Simulation summary

## α-aluminum(III) oxide, zirconium incorporated on the aluminum sublattice complexed with zirconium incorporated on the aluminum sublattice (Zr_Al–Zr_Al), charge +1, spin 1/2, about D3 symmetry, nucleus: Zr with 6 O at 2.02 to 2.16 Å, part of the defect and with the most spin, mean of 2 alike
DFT-HSE06 results
remark: hardly checked against measurements for such a metal; much of the isotropic part may be the PAW potential's error; the isotropic part is numerically unsure by about 3 MHz; the orbital term is left out, and may be large; the isotropic part lacks core polarization
⁹¹Zr hyperfine interaction tensor eigenvalue closest to zero: 11.2 MHz
⁹¹Zr hyperfine interaction tensor eigenvalue of second-largest magnitude: 37.6 MHz
largest-magnitude principal value of the ⁹¹Zr hyperfine tensor: 37.6 MHz

## Ga3AlP4 (P-43m), Nb on Ga's site, an ordered alloy
DFT-HSE06 results
remark: less sure for a partly filled d or f shell; a charge may not be stable
(+1/+2) level relative to the valence band maximum: 0.11 eV
(+1/+2) level's depth below the conduction band minimum: 2.18 eV
acceptor ionization energy (-1/0): 2.20 eV
(-1/0) level's depth below the conduction band minimum: 0.09 eV

## wurtzite GaN (P63mc), Li on Ga's site next to S on N's site, in its lowest form at each charge
DFT-HSE06 results
remark: not checked against measurements
algebraically smallest eigenvalue of Pij, the elastic dipole tensor, in the 0 charge state (positive if the crystal expands): 11.7 eV
middle principal value of the elastic dipole tensor Pij at q = 0 (positive = expands the crystal): 15.7 eV
highest principal component of the elastic dipole tensor, P_max (charge state 0, positive for expansion of the host): 16.9 eV

## polar orthorhombic (Pca21) HfO₂ with Sr on 6.25% of the cation sites and W on 6.25% of the cation sites, stress-free, one quasi-random Hf28Sr2W2O64 cell, single domain, axis 1 the long one and 3 along the polarization as counted from fluorite
DFT-r2SCAN results
remark: not checked against measurements
C44: 86 GPa
C55: 76 GPa
C66: 115 GPa

## bimolecular gas-phase abstraction step SiCl₃ + IrCl(CO)₃ → SiCl₄ + Ir(CO)₃
transition-state theory with Eckart tunneling on ωB97M-V//ωB97X-D3(BJ) results
remark: not checked against measurements; overstated, as the saddle lies below the reactants; strong spin-orbit coupling is left out
common logarithm of the limiting high-pressure reaction probability per collision at 100 °C: 0.0
common logarithm of the limiting high-pressure reaction probability per collision at 200 °C: -0.4
common logarithm of the limiting high-pressure reaction probability per collision at 300 °C: -1.3
common logarithm of the limiting high-pressure reaction probability per collision at 400 °C: -2.1

## reaction MoH* + H* → Mo* + H2* on Mo/Si-terminated tetragonal MoSi2(110)
RPBE//rev-vdW-DF2 results
remark: this method puts whole depositions too far uphill
reaction energy at infinite separation of the adsorbed species: 0.13 eV

## Nb(CH₃)₃Cl₂ + N₂H₄ → Nb(NH₂NH)(CH₃)₂Cl₂ + CH₄ (gas-phase protonolysis)
ωB97M-V//ωB97X-D3(BJ) results
remark: this method missed its lab check on transition metals' reaction enthalpies
298 K reaction enthalpy: -157.9 kJ/mol
ΔGr at 1 bar and 100 °C: -144.9 kJ/mol
ΔGr at 1 bar and 200 °C: -142.4 kJ/mol
ΔGr at 1 bar and 300 °C: -139.9 kJ/mol
ΔGr at 1 bar and 400 °C: -137.5 kJ/mol

## NH₃* → NH₂* + H* step on a θ-CuAl₂(101) slab with mixed Al/Cu termination
harmonic transition-state theory on r2SCAN+rVV10//rev-vdW-DF2 results
remark: the same calculation in rev-vdW-DF2 missed its lab check on barriers
log10 kf(200 °C) in s⁻¹: 3.5
log10 kf(300 °C) in s⁻¹: 5.1
log10 kf(400 °C) in s⁻¹: 6.2
log10 kb (s⁻¹ per site, unit coverages) at 300 °C: 0.1
log10 of the reactive sticking probability at 300 °C: -2.2

## Au(100) surface carrying 11.9 adsorbed iodine atoms per nm², with no termination before adsorption, reaction I(g) → I(surface), 1.34 nm² cell
r2SCAN+rVV10 results
remark: this method missed its lab check; a lower structure may exist; a rebuilt layer, which a real surface needn't reach
mean reaction energy between zero coverage and this coverage: -1.91 eV

## MoF6 adsorbed on Ge(100)-(2×1), with one OH and one H on each dimer, and every OH on the same side of the row, coverage 0.78 per nm², intact
r2SCAN+rVV10 results
remark: the gap nearly closes, so it's sensitive to the cell and method
deformation energy of the surface: 0.28 eV
distortion energy of the adsorbate, E_dist,ads: 1.31 eV
interaction energy between the deformed adsorbate and the deformed surface: -2.53 eV
nonlocal correlation contribution to the adsorption energy (dispersion): -0.36 eV

## pristine Pd(111), surface Pd atom (bonded to 9 Pd, and to Cl of the adsorbate; level with the adsorbate-free surface's top heavy atom; one of 6 alike) beside reacted Cl2 (split into 2 × Cl (on Pd)), coverage 0.95 per nm²
r2SCAN+rVV10 results
remark: other products may be lower
minimum Pd–Pd bond length: 2.70 Å
Pd-Pd bond length (max): 2.90 Å
d(Pd–Cl_ads): 2.43 Å

## TaC/Zn₀.₆₇Mg₀.₃₃O/TaC stack in short circuit ((0001)-oriented wurtzite film, C-terminated (111) electrodes), 8 cation planes thick, ordered alloy with zigzag chains of the rarer cation, rock-salt TaC strained to fit the film, abrupt single-domain model
RPBE on r2SCAN+rVV10 geometries results
remark: the same calculation in HSE06 missed its lab check; a band edge is near the Fermi level in r2SCAN+rVV10, so carriers may spill into the film
φBn at the interface where P points from the electrode into the film: -0.88 eV
electron barrier height for polarization directed toward the interface: 0.93 eV
hole SBH at the interface on the tail side of the polarization vector: 2.69 eV
hole Schottky barrier height with polarization pointing toward the interface: 0.88 eV